Formula & Space group & System & Method & Remark & Result & lab value \\
\hline
Li2VOsO6 & R3 & - & MACE-MPA-0 (machine-learned potential) & - & bulk modulus K 127 GPa & - \\
monoclinic ordered Ga1.5Al0.5O3 & Cm, No. 8 & uniaxial [010] strain of -0.8% & PBEsol+D3 & - & electron effective mass m* 0.26 m_0 & - \\
Mo3AlC2 MAX phase & - & +1.2% biaxial strain parallel to (0001) & DFT (PBEsol) & - & density of electronic states g(E) within roughly 0.4 eV on either side of the Fermi level 0.711 states/eV per atom; strain energy 4.277 meV/atom; mean in-plane stress σ_∥ (positive = tensile) 4.572 GPa & - \\
HfWO4 & P21 & - & DFT (PBE) & doubtful: it includes the strain energy of another functional's geometry & formation energy from the elements -2.56 eV atom⁻¹ & - \\
tetragonal ZrMnC & I-4m2, No. 119 & - & DFT (PBEsol) & - & volume per atom 13.2 Å³ per atom & - \\
monoclinic Ga4Al4P3As5 & Pm, No. 6 & uniaxial [010] strain of +1.6% & GFN1-xTB (tight binding) & - & strain energy 1.567 meV/atom; uniaxial stress (tension positive) 1.378 GPa & - \\
GaInSe3 & - & isolated sheet & DFT-LDA & - & theoretical E_gap 0.00 eV & - \\
rhombohedral ordered ZnS0.5Se0.5 & R3m, No. 160 & uniaxial [0001] strain of +2.4% & DFT (PBEsol) & - & average lateral strain -0.578 % & - \\
TiN & - & +3% shear deformation between [001] and [110] & DFT (PBE) & without LO-TO splitting & highest Γ-point phonon frequency 511 1/cm & - \\
ilmenite-type LiNbO3 & - & - & DFT (PBEsol) & - & m_h* (harmonic average over directions) 1.753 m_0 & - \\
tetragonal Na3VO4 & I-42m, No. 121 & +2.4% biaxial strain parallel to (001) & r2SCAN meta-GGA & - & theoretical minimum vertical band gap 4.363 eV & - \\
cubic CaTiO3 & Pm-3m, No. 221 & same cell size and shape as CaSnO3 & r2SCAN meta-GGA & doubtful & m_h* (harmonic average over directions) 1.299 m_0 & - \\
WTiSi2 & Pmc21 & - & PET-OMat-S (machine-learned potential) & - & volume per atom 14.5 Å³ per atom & - \\
rhombohedral Cu6Hg3As4S12 & R3, No. 146 & - & DFT (PBEsol) & - & cell length a 13.63 Å; lattice parameter c 9.249 Å; density 5.581 g/cm³; average nearest-neighbor distance ⟨d_NN⟩ 2.299 Å; shortest Hg–neighbor distance in the first coordination shell 2.522 Å; longest center-to-vertex distance in the Hg coordination polyhedron 2.563 Å & a = 13.73, c = 9.329 Å (aktashite), density 5.5 g/cm³ (aktashite) \\
orthorhombic PdNi6 & Immm, No. 71 & +0.8% biaxial strain parallel to (010) & MEAM (force field) & - & volume per atom 11.6 Å³ per atom & - \\
CuGaAsCl & Cc & - & DFT (PBE) & - & volume per atom 24.3 Å³ per atom & - \\